Calculated properties

Task: estimate the B3LYP-D4/C-PCM result for the intermediate in the aqueous cleavage of the In-O bond of In(OH)2(H2O)-OGa(OH)2(H2O) (a cluster model of an oxide of In, Ga, Zn or Sn, such as IGZO or ITO) by HF (3 further explicit waters, etchant at 1 mol/L, a path on which the metal first binds the new group; at this point: with the bond whole and a new group other than water on the metal).
Answer: In–O distance to the leaving group 2.195 Å, length of the new In-F bond 2.072 Å and ∠(new bond, bond to LG) 90 degrees

Task: estimate the LAK on r²SCAN geometries result for a Ga atom (bonded to 4 O at 1.82 to 1.87 Å) in amorphous oxide with a metal composition of In:Ga:Zn = 10:1:1 (defect-free quenched configuration #1) (remark: such values missed their lab check; a learned potential made the glass).
Answer: ⁷¹Ga quadrupole coupling constant (C_Q) -14.2 MHz

Q: What does r²SCAN + Kubo-Greenwood on PBEsol geometries give for randomly placed W vacancies in Al5W (space group P6322) (mean over directions with stationary atoms, defect-to-lattice-site ratio 6.2:100, or 38% of the tungsten positions) (remark: not checked against measurements)?
A: The residual resistivity ρ0 is 130 μΩ-cm and the ρ_res/c (c = defect concentration) is 21 μΩ cm per % of sites.

Q: What does HISS give for a C dangling bond (backed by three Si, a C adatom on the hollow site) near the interface of SiO2 on the polar faces of 4H-SiC (model 4) (0.4 Å into the amorphous SiO2 from interface 1, the Si face, (0001), of 4H-SiC against SiO2, Fermi level at the VBM of 4H-SiC, against H2 molecules) (remark: one site in one model; not checked against measurements)?
A: The defect formation energy at charge +1, measured from the H-passivated configuration of the site is 2.13 eV, the defect formation energy at charge 0, measured from the H-passivated configuration of the site is 2.43 eV and the defect formation energy at charge -1, measured from the H-passivated configuration of the site is 4.97 eV.

Q: What does CCSD(T) with measured sublimation enthalpies and rev-vdW-DF2's formation energy of the solid give for the reaction Al(CH3)3(g) + RuO4(g) → RuAl(s) + 3/2 C2H6(g) + 2 O2(g)?
A: The enthalpy change of the reaction at 298 K is 0.19 eV.

Task: estimate the B3LYP-D4/C-PCM result for the second transition state in the aqueous cleavage of the Zr-N bond of ZrF3-NHZr(OH)3 (a cluster model of the oxidised surface of a nitride of Zr) by F⁻ (3 further explicit waters, etchant at 1 mol/L, a path on which the metal first binds the new group; at this point: Zr-N breaks).
Answer: Zr–N distance to the leaving group 3.513 Å and imag. freq. (abs. value) 108 cm^-1

Task: estimate the transition-state theory on r²SCAN+rVV10 result for tricarbonyl(trimethylenemethane)ruthenium adsorbed on a full inhibitor layer of ethanethiol (bound by EtSH → C2H5S* + ½ H2; 6.1 per nm²), less one molecule per cell, on clean copper (111) surface (lateral cell area 1.48 nm², under 10 Pa of gas) (remark: not checked against measurements; with estimated vibrations).
Answer: log10(θ) at adsorption-desorption equilibrium for the intact molecule, 250 °C, reactions ignored -9.4

Task: estimate the harmonic transition-state theory on optB88-vdW//rev-vdW-DF2 result for the elementary step CH3CHCH* → CH3CCH* + H* on the N-terminated (10-11) surface of ε-phase TaN (remark: the same calculation in rev-vdW-DF2 missed its lab check on barriers).
Answer: base-10 logarithm of the forward reaction rate constant in s⁻¹ at 200 °C 10.3, base-10 logarithm of the forward reaction rate constant in s⁻¹ at 300 °C 11.0, base-10 logarithm of the forward reaction rate constant in s⁻¹ at 400 °C 11.4 and log₁₀(k_−1/s⁻¹), reverse step, per site with θ = 1 for each reacting adsorbate, T = 300 °C 2.3

Task: estimate the HSE result for the B-N pair (B_C–N_C) in 3C-carborundum (most stable configuration of each charge state) (remark: not checked against measurements).
Answer: (+/0) charge transition level above the VBM 0.30 eV, shift per unit pressure of the (+1/0) defect level measured from the valence band edge, ET − EV 2 meV/GPa and pressure dependence of the (+1/0) level depth below EC, d(EC − ET)/dP -5 meV/GPa

Q: What does ωB97M-V//ωB97X-D3(BJ) give for dissociative electron capture by gaseous CF2Br2 to give CFBr2⁻ and atomic fluorine (remark: not checked against measurements)?
A: The minimum energy thermochemically required for the reaction at 0 K is 2.56 eV.

Q: What does GGA-PBEsol give for polar orthorhombic (Pca21) Hf0.5Zr0.5O2 with Mg on 3.12% of the cation sites and compensating vacancies on 1.56% of the O sites (zero stress, single Zr16Hf15MgO63 SQS cell, homogeneous polarization switching with polar and spacer layers interchanged) (remark: the same calculation in r2SCAN+rVV10 missed its lab check; another path to the same state is lower; real films switch at far lower fields)?
A: The forward-switching intrinsic Ec, from the steepest gradient of the energy–polarization path is 17.0 MV/cm and the homogeneous-switching coercive field from the path's steepest slope, backward is 14.0 MV/cm.

Q: What does r²SCAN give for an O vacancy near the interface between amorphous Al2O3 and bixbyite In2O3(001), Al2O3 on top (2.4 Å into the bixbyite In2O3 from interface 1, total charge 0, reaction: the O vacancy + H2 → 2 H on its cations) (remark: one path at one site in one model; not checked against measurements)?
A: The initial-state energy relative to the isolated neutral site and gas-phase H2 is 1.45 eV and the energy of the transition state with respect to the neutral site plus free H2 is 1.85 eV.

Q: What does transition-state theory on optB88-vdW//r²SCAN+rVV10 give for the reaction TaCl5 → TaCl4* + Cl* at a full inhibitor layer of aniline (bound by aniline → C6H6N* + ½ H2; 2.6 per nm²), less one molecule per cell, on clean molybdenum (110) surface (lateral cell area 1.54 nm², under 10 Pa of gas) (remark: not checked against measurements; with estimated vibrations)?
A: The log10 of the forward rate constant from the adsorbed state (s⁻¹) at 400 °C is 7.1.

Task: estimate the PBE0-D3(BJ)/SMD//B3LYP-D4 with no outer waters and a literature proton hydration energy result for the aqueous equilibrium [Hf(OH)4(H2O)2] + NCS⁻ + H⁺ ⇌ [Hf(NCS)(OH)3(H2O)2] + H2O (ligand, in any protonation state: thiocyanate) (remark: not checked against measurements, and ωB97M-V/SMD's mean absolute error on binding constants is 8.1 log units).
Answer: log10 equilibrium constant (25 °C) 11.9

Task: estimate the rev-vdW-DF2 result for CH3CH2CH/RuSi(110) (CsCl-type, Ru/Si-terminated).
Answer: shortest interfacial C–Si bond, adsorbate C to surface Si 1.87 Å, shortest interfacial C–Ru bond, adsorbate C to surface Ru 2.16 Å, shortest interfacial H–Ru bond, adsorbate H to surface Ru 1.85 Å, r_max(C–H), adsorbate-internal bonds 1.19 Å and adsorbate C–C bond length 1.53 Å

Task: estimate the DD-r²SCAN result for the H-H pair (H_i–H_i) in α-quartz germanium oxide (space group P3121) (most stable configuration of each charge state) (remark: not checked against measurements).
Answer: lowest eigenvalue of the elastic dipole tensor in charge state 0 (positive for lattice expansion) 3.3 eV, P2 (q = 0), elastic dipole tensor eigenvalue with P1 ≤ P2 ≤ P3 (positive for expansion) 3.6 eV and largest principal value of the elastic dipole tensor in charge state 0 (positive for lattice expansion) 5.0 eV

Q: What does r²SCAN give for P substituting for Co at the coincidence interface of Si-terminated CoSi2(111) with Ru(0001) (substituting on the most compressed Co site, one solute atom per 0.86 nm², matched at 7:13 surface cells, rotated by 5.2°, Ru strained by 2% and 2%) (remark: not checked against measurements; an idealized interface, with no sites tried inside the Ru)?
A: The E_seg vs. substitutional solute in bulk CoSi2 (E_seg < 0: segregation favored) is 0.10 eV.

Q: What does transition-state theory on optB88-vdW//r²SCAN+rVV10 give for the reaction Mo(PhEt)2 → C16H19Mo* + H* (by C-H scission; Mo(PhEt)2 = bis(ethylbenzene)molybdenum) at a full inhibitor layer of ethanol (bound by EtOH → C2H5O* + ½ H2; 6.7 per nm²), less one molecule per cell, on clean tungsten (110) surface (lateral cell area 1.48 nm², under 10 Pa of gas) (remark: not checked against measurements; an unconfirmed saddle; assumes that the H is carried off; the inhibitors move aside, over an unknown barrier; the reference layer relaxed to a lower form; with estimated vibrations)?
A: The log₁₀ of the net reaction rate per surface site (s⁻¹) at 150 °C, side reactions ignored is -10.1, the log₁₀ of the net reaction rate per surface site (s⁻¹) at 250 °C, side reactions ignored is -8.8 and the log₁₀ of the net reaction rate per surface site (s⁻¹) at 350 °C, side reactions ignored is -7.8.

Q: What does CCSD(T)//PBE0-D3(BJ) give for the gas-phase reaction BiMe2Cl → BiMe2 + Cl (remark: not checked against measurements)?
A: The ΔH_diss(298 K) of the bond is 320.0 kJ mol⁻¹.

Q: What does optB88-vdW//rev-vdW-DF2 give for AlF2I on the mixed aluminum/cobalt-terminated CoAl (110) surface (remark: the same calculation in rev-vdW-DF2 missed its lab check; a pose with a barely broken bond is lower; some starts fell apart, so it may be short-lived)?
A: The binding energy to the surface (negative if bound) is -1.99 eV and the ΔEf [Al(s), HF(g), HI(g), H2(g) reference] is -5.67 eV.

Task: estimate the LAK on r²SCAN geometries result for an O atom (bonded to 1 Ga and 2 Zn; 2.81 Å from the defect) at interstitial H (charge -1; as H on metal; nearest metals Zn at 1.7 Å, Zn at 1.7 Å, Zn at 2.6 Å, Ga at 2.6 Å and Zn at 3.4 Å) in amorphous Ga-Zn mixed oxide with a molar Ga-to-Zn ratio of 1:2 (remark: such values missed their lab check; a learned potential made the glass; usually not the lowest form at this charge; the sign means little, as η is near 1).
Answer: ¹⁷O quadrupolar coupling constant C_Q -3.18 MHz

Task: estimate the r²SCAN+rVV10 result for the removal of one surface atom as H2O(g) on initially bare bixbyite In2O3(111), after adsorbing 5.1 HF per nm² (1.78 nm² cell) (remark: not checked against measurements; a rebuilt layer, which a real surface needn't reach; an upper bound).
Answer: energy of removal at the most favourable site found, using surface ligands where any are needed 1.19 eV

Task: estimate the r²SCAN+rVV10 result for wurtzite GaN with Sc on 12.5% of the cation sites (stress-free, one quasi-random Ga42Sc6N48 cell, single domain).
Answer: piezoelectric tensor component e33 at fixed internal coordinates -0.89 C/m2, ionic contribution to the piezoelectric coefficient e33 1.98 C/m2 and clamped-ion elastic constant C33 421 GPa

Task: estimate the r²SCAN ΔSCF on r²SCAN+rVV10 geometries result for a C atom (bonded to H and 2 C, and to Si of the surface; one of 3 alike) of intact adsorbed benzene on pristine (010) facet of Pnma NiSi (smallest lattice constant b) (adsorbed at an areal density of 0.89/nm²) (remark: not checked against measurements; the thin slab distorts; the surface is metastable, as it has a lower form).
Answer: core-level C 1s binding-energy shift (relative to C bonded to H and 2 C in gaseous C6H6, after adding the adsorbate-free surface's work function) -1.02 eV, initial-state part of the C 1s shift (relative to C bonded to H and 2 C in gaseous C6H6, after adding the adsorbate-free surface's work function) 1.52 eV and final-state (screening) part of the C 1s shift (relative to C bonded to H and 2 C in gaseous C6H6, after adding the adsorbate-free surface's work function) -2.54 eV

Q: What does r²SCAN+rVV10 give for initially bare β-Si3N4(10-10), after adsorbing 9.1 Cl per nm² (1.32 nm² cell) (remark: a rebuilt layer, which a real surface needn't reach; from a provisional projection)?
A: The baseline mean ICOHP per surviving N–Si back bond, prior to modification, surface N that goes on to bond 1 added Cl is -10.63 eV and the mean ICOHP of remaining nitrogen–silicon back bonds after the modification at surface N attached to 1 added Cl is -8.22 eV.

Task: estimate the ωB97X-D3(BJ) result for gaseous V(OiPr)3⁻ (quartet, anion of: triisopropoxovanadium).
Answer: central atom–ligand distance d(V–O) 1.915 Å, smallest angle subtended at vanadium by two bonded oxygen atoms 119 degrees and largest ∠O–V–O 120 degrees

Q: What does HSE06-D3(BJ)//r²SCAN+rVV10 give for the reaction O-H* + HfCp(NMe2)3 → O-Hf(C5H5)(NMe2)2* + HNMe2 (first ligand exchange) on hydroxylated monoclinic HfO2(-111) with 2.3 terminal and 2.3 bridging OH/nm² (surface supercell of 1.31 nm²) (remark: not checked against measurements; other bonds change too)?
A: The reaction energy from separated reactants to separated products is -2.86 eV and the energy of reaction from isolated reactants to adsorbed products, before any product desorbs is -2.60 eV.

Q: What does transition-state theory on r²SCAN+rVV10 give for MoO2Cl2 adsorbed on a full inhibitor layer of (dimethylamino)trimethylsilane (bound by SiMe3(NMe2) + H* → SiC3H9* + C2H7N; 3.0 per nm²), less one molecule per cell, on hydroxylated m-ZrO2(-111) with 4.5 bridging OH/nm² (supercell area of 1.33 nm²) (remark: not checked against measurements; with estimated vibrations)?
A: The Arrhenius activation energy for molecular desorption (400 °C) is 1.87 eV, the log10 A (s⁻¹), molecular desorption, 400 °C is 18.7, the log10(k_des/s⁻¹) for molecular desorption at 250 °C is 0.6, the log10(k_des/s⁻¹) for molecular desorption at 400 °C is 4.6 and the log10(k_des/s⁻¹) for molecular desorption at 550 °C is 7.2.

Task: estimate the r²SCAN ΔSCF on r²SCAN+rVV10 geometries result for a C atom (bonded to H and 2 C; one of 4 alike) of intact adsorbed benzotriazole on a-Al2O3 with OH coverage of 7.2 nm⁻² (adsorbed at an areal density of 0.90/nm²) (remark: not checked against measurements; one small patch, and a learned potential made the glass; the surface is metastable, as it has a lower form).
Answer: core-level C 1s binding-energy shift (relative to C bonded to H and 2 C in gaseous benzotriazole, 1.38 and 1.40 Å from its heavy neighbours) 0.02 eV, initial-state part of the C 1s shift (relative to C bonded to H and 2 C in gaseous benzotriazole, 1.38 and 1.40 Å from its heavy neighbours) 0.82 eV and final-state (screening) part of the C 1s shift (relative to C bonded to H and 2 C in gaseous benzotriazole, 1.38 and 1.40 Å from its heavy neighbours) -0.80 eV

Task: estimate the HISS result for an O vacancy with added N near the interface of orthorhombic Hf0.5Zr0.5O2(100) on amorphous SiO2 (in o-Hf0.5Zr0.5O2, 0.3 Å away from interface 1) (remark: one site in one model; the passivant doesn't stay bonded at the defect; includes a wider rearrangement of the stack; not checked against measurements).
Answer: binding energy (positive if bound) relative to a free N atom (Fermi level at the VBM of orthorhombic Hf0.5Zr0.5O2) 6.46 eV

Task: estimate the r²SCAN+rVV10//rev-vdW-DF2 result for the reaction CH2N* → HCN* + H* on Si-terminated CoSi2(111) (remark: not checked against measurements).
Answer: reaction energy relative to isolated adsorbed species, without coadsorbate interactions 0.04 eV

Task: estimate the HSE06 on r²SCAN geometries result for an In atom (neighbours O at 2.05, 2.15, 2.17, 2.21 and 2.21 Å; nearest metal Ga at 2.96 Å; 4.2 Å from the defect) at an O vacancy (charge +1; the missing O was bonded to 2 In and 1 Ga; nearest metals In at 2.0 Å, In at 3.0 Å, Ga at 3.1 Å, Ga at 3.2 Å and Ga at 3.3 Å) in amorphous In-Ga mixed oxide with a molar In-to-Ga ratio of 1:1 (remark: not checked against measurements; a learned potential made the glass; this method's Ga and In couplings were 30 to 70% too small in two measured radicals; the isotropic part lacks core polarization; this form is never the stable one in HSE06).
Answer: ¹¹⁵In hyperfine tensor average (Axx + Ayy + Azz)/3 53.9 MHz, ¹¹⁵In hyperfine coupling tensor principal component (smallest in magnitude) 52.5 MHz, second-strongest principal hyperfine coupling to the indium-115 nucleus 52.6 MHz and principal ¹¹⁵In hyperfine coupling constant of greatest magnitude 56.6 MHz